When an antipolar Pbca HfO2 (001) slab in vacuum (6 cation layers) (indexed on a 10.0 × 5.2 × 5.0 Å cell, bare, doped with 1 Ti for Hf per 52 Å² cell, dopants in the outermost cation layer) is calculated with one-shot HSE06 on r2SCAN+rVV10 orbitals and geometries (remark: not checked against measurements), the solution energy relative to rutile TiO2 and monoclinic HfO2 is -0.669 eV per Ti.